Formula; Symmetry; System; Theory; Remark; Result
Sn_6 cluster on α-cristobalite SiO2(101) (2.4 OSiMe3/nm², 2.4 OH/nm²); -; lowest form found, unreacted with the surface; DFT (PBEsol); "the same calculation in r2SCAN+rVV10 missed its lab check; may include a change of the surface itself; includes a change of depth between the clusters"; energy to split into adsorbed clusters of 4 and 2 atoms 4.22 eV
wz-Zn0.67Mg0.33O with Si and compensating vacancies on 4.17% and 4.17% of the cation lattice sites, respectively; -; stress-free, one quasi-random Zn28Mg16Si2O48 cell; r²SCAN+rVV10; not checked against measurements; electromechanical coupling kt² 15.7 %
H at an interstitial site in amorphous Sn-Zn oxide (Sn:Zn = 1:1 at. ratio); -; 155-atom sample no. 2; HSE06 + transition-state theory with r²SCAN prefactors; "a learned potential made the glass; the activation energy is too high, to judge by measurements on In-Ga-Zn oxides"; "activation energy of the defect's diffusivity (charge +1, 100 to 400 °C) 1.11 eV; log10 of the diffusivity's Arrhenius prefactor in cm²/s (charge +1, 100 to 400 °C) -2.2"
cubic Y2O3; Ia-3; Al on Y's site next to Al on Y's site, charge -1, spin 1/2, on the Y site with 6 O at a mean 2.28 Å and the Y site with 6 O at a mean 2.28 Å, about C1 symmetry, nucleus: Y with 6 O at 2.24 to 2.39 Å, 3.83 Å from the atom with the most spin; hybrid DFT (HSE06); "hardly checked against measurements for such a metal; the orbital term is left out, and may be large; the isotropic part lacks core polarization"; "principal ⁸⁹Y hyperfine value (smallest in size) -16.9 MHz; principal ⁸⁹Y hyperfine value (middle in size) -17.9 MHz; principal ⁸⁹Y hyperfine value (largest in size) -24.5 MHz"